Simulation summary

1. Pb3Be3S2Se4 in #8: GLLB-SC hole mass (harmonic mean over directions) 0.666 m_e
2. Cd3Zn2S2Te3 in Imm2: PET-MAD-S 1.6 (machine-learned potential) bulk modulus 49 GPa
3. Cs2CdZnF6 in #225: PET-MAD-S 1.6 (machine-learned potential) longitudinal speed of sound in a polycrystal 4.400 km/s, transverse speed of sound in a polycrystal 2.326 km/s, elastic Debye temperature 305.4 K
4. Hg2Ge2PAs3 in #5: GGA-PBEsol energy of formation 0.0 eV/atom